DFT results

r2SCAN with HSE06 band edges + a polaron self-interaction correction run on rhombohedral lanthanum aluminate, point defect Ca_Al (remark: r2SCAN misplaces the host's 4f levels; the host's gap may be too narrow; this method missed its lab check) finished: acceptor ionization energy (0/-1) = 0.91 eV, (0/-1) level's depth below the conduction band minimum = 4.41 eV
HSE06 run on Cu2O (cuprous oxide) (Pn-3m), point defect Sc_Cu (remark: spin-orbit coupling matters here, and is left out; a less sure level; less sure for a partly filled d or f shell) finished: (+2/+1) level relative to the valence band maximum = 1.19 eV, (+2/+1) level's depth below the conduction band minimum = 0.85 eV, (+1/0) level relative to the valence band maximum = 1.52 eV, donor ionization energy (+1/0) = 0.51 eV
HSE06 run on anatase (titanium dioxide), point defect N_O, spin state with total moment 1 μB for defect charge +4 and 2 μB for defect charge +3, metastable form of the defect at charge +4 (remark: it has rearranged away from the named sites; one charge is never the lowest (negative U)) finished: (+4/+3) level relative to the valence band maximum = 2.36 eV, (+4/+3) level's depth below the conduction band minimum = 1.31 eV
r2SCAN+rVV10 + spin-orbit coupling run on substitutional defect Ti_S in an unsupported 1T-HfS2 sheet one monolayer thick (remark: the same atoms are lower as another defect; such values missed their lab check) finished: (+1/0) level relative to the valence band maximum = 1.32 eV, donor ionization energy (+1/0) = 0.24 eV, charge-state transition energy E(+1/0) on the absolute vacuum scale = -5.32 eV
r2SCAN with HSE06 band edges run on ordered Sc0.125Al0.875N (Cm), point defect Ag_i, alloy with an ordered atomic arrangement (remark: a lower state may be missing; not converged with the cell's size; less sure for a partly filled d or f shell; the host's gap may be too narrow) finished: (+1/-1) level relative to the valence band maximum = 4.57 eV, (+1/-1) level's depth below the conduction band minimum = 0.77 eV
r2SCAN with HSE06 band edges run on cubic BAs (F-43m), Ba on B's site (remark: this method missed its lab check) finished: acceptor ionization energy (0/-1) = 1.04 eV, (0/-1) level's depth below the conduction band minimum = 0.79 eV
HSE06 run on GaP (gallium phosphide), point defect Pt_Ga, spin state with total moment 1 μB for defect charge 0 and 0 μB for defect charge -1 (remark: the spin is unsure) finished: acceptor ionization energy (0/-1) = 0.90 eV, (0/-1) level's depth below the conduction band minimum = 1.36 eV
r2SCAN run on 4H-silicon carbide, Cl_C-C_i complex, C_h site, net magnetic moment 1 μB when the charge is 0 and 0 μB when it is -1 (remark: it has rearranged away from the named sites; this method missed its lab check) finished: acceptor ionization energy (0/-1) = 2.47 eV, (0/-1) level's depth below the conduction band minimum = 0.13 eV
HSE06 run on rhombohedral Bi2Se3 (R-3m), Ge on Bi's site (remark: spin-orbit coupling matters here, and is left out; this method missed its lab check) finished: (+1/-1) level relative to the valence band maximum = 0.37 eV, (+1/-1) level's depth below the conduction band minimum = 0.47 eV
DD-r2SCAN run on HfZrO4 (Pc), La on Hf's site next to N on O's site, an ordered alloy, in its lowest form at each charge (remark: not checked against measurements) finished: (+2/0) level relative to the valence band maximum = 2.22 eV, shift per unit pressure of the (+2/0) defect level measured from the valence band edge, ET − EV = -8 meV/GPa, d(EC − ET)/dp, +2/0 level = 21 meV/GPa
r2SCAN+rVV10 with HSE06 band edges run on ordered GeSe0.75S0.25 (P-1), point defect Pd_Ge, at the 2i position of the ordered alloy, a site surrounded by 1 S and 2 Se atoms at 2.53 Å on average (remark: less sure for a partly filled d or f shell; a charge may not be stable) finished: acceptor ionization energy (0/-1) = 0.55 eV, (0/-1) level's depth below the conduction band minimum = 0.90 eV, (-1/-2) level relative to the valence band maximum = 0.69 eV, (-1/-2) level's depth below the conduction band minimum = 0.77 eV
DD-r2SCAN run on wurtzite ZnO (P63mc), F on O's site next to a vacancy of Zn, net spin 2 μB at charge +1 and 1 μB at charge 0 finished: (+1/0) level relative to the valence band maximum = 0.89 eV, donor ionization energy (+1/0) = 2.46 eV
r2SCAN+rVV10 with HSE06 band edges run on ordered GeSe0.25S0.75 (P-1), point defect Bi_S, ordered compound, not a random alloy, Wyckoff site 2i, 3 × Ge at d_avg = 2.43 Å (remark: spin-orbit coupling matters here, and is left out; this method missed its lab check) finished: acceptor ionization energy (0/-1) = 0.53 eV, (0/-1) level's depth below the conduction band minimum = 1.09 eV
HSE06 run on hexagonal lanthanum oxide, point defect N_O, spin state with total moment 0 μB for defect charge +1 and 1 μB for defect charge 0, metastable form of the defect at charge 0 (remark: one charge is never the lowest (negative U)) finished: (+1/0) level relative to the valence band maximum = 4.32 eV, donor ionization energy (+1/0) = 0.91 eV
DD-RSH-CAM + a hydrogenic model with r2SCAN's band mass run on tellurantimony (antimony telluride), point defect K_i (remark: an unsure finite-size correction; a lower state may be missing; spin-orbit coupling matters here, and is left out; this method missed its lab check) finished: (+1/0) level relative to the valence band maximum = 0.28 eV, donor ionization energy (+1/0) = 0.00 eV
r2SCAN with HSE06 band edges run on Si (silicon), point defect Pd_Si (remark: less sure for a partly filled d or f shell) finished: (+1/0) level relative to the valence band maximum = 0.48 eV, donor ionization energy (+1/0) = 0.66 eV; vs observed: Si (Fd-3m): defect level above the valence band 0.32 eV (for Pd, donor, defect configuration uncertain, Hall effect or DLTS), defect level above the valence band 0.33 eV (for Pd, donor, +/0)
HSE06 run on interstitial Ni inside the layer in free-standing monolayer 1T-SnS2 (remark: the same atoms are lower as another defect; a charge between them is left out, and may be lower; such values missed their lab check) finished: (+2/0) level relative to the valence band maximum = 1.11 eV, (+2/0) level's depth below the conduction band minimum = 1.42 eV
r2SCAN+rVV10 on r2SCAN geometries run on extra Ag atom in ordinary-density amorphous SiO2 built by bond switching, most stable site in each amorphous cell, cell-averaged (remark: not checked against measurements; the glass is a bond-switching model; inside a band) finished: (+2/+1) level relative to the valence band maximum = -0.85 eV
HSE06 on r2SCAN geometries run on an extra Ca atom in silicon-rich hydrogenated amorphous silicon nitride (SiN:H) with 13% H, mean over cells' lowest sites (remark: not checked against measurements; the glass is a bond-switching model; a charge between them is left out, as it didn't stay on the guest) finished: (+2/0) level relative to the valence band maximum = 1.57 eV
HSE06 run on AlN (aluminum nitride), point defect Tc_Al, spin state with total moment 2 μB for defect charge +2 and 1 μB for defect charge +1 finished: (+2/+1) level relative to the valence band maximum = 1.86 eV, (+2/+1) level's depth below the conduction band minimum = 3.74 eV
r2SCAN with HSE06 band edges run on magnesium aluminate spinel, point defect Pd_Mg (remark: less sure for a partly filled d or f shell; the host's gap may be too narrow) finished: (+1/0) level relative to the valence band maximum = 2.64 eV, donor ionization energy (+1/0) = 4.54 eV, acceptor ionization energy (0/-1) = 4.39 eV, (0/-1) level's depth below the conduction band minimum = 2.79 eV, (-1/-2) level relative to the valence band maximum = 6.03 eV, (-1/-2) level's depth below the conduction band minimum = 1.15 eV
rev-vdW-DF2 run on C on N's site beside a vacancy of N in free-standing monolayer h-BN (remark: such values missed their lab check) finished: (+1/0) level relative to the valence band maximum = -0.10 eV, charge-state transition energy E(+1/0) on the absolute vacuum scale = -6.07 eV, acceptor ionization energy (0/-1) = 3.96 eV, charge-state transition energy E(0/-1) on the absolute vacuum scale = -2.02 eV
PBEsol on r2SCAN geometries run on an extra Ag atom in amorphous HfSiO4, mean over cells' lowest sites (remark: not checked against measurements; a learned potential made the glass) finished: (+2/+1) level relative to the valence band maximum = 0.01 eV, (+1/-1) level relative to the valence band maximum = 3.06 eV
HSE06 run on α-alumina (R-3c), point defect F_O, spin state with total moment 0 μB for defect charge +1 and 1 μB for defect charge 0 (remark: one charge is never the lowest (negative U)) finished: (+1/0) level relative to the valence band maximum = 8.05 eV, donor ionization energy (+1/0) = 0.06 eV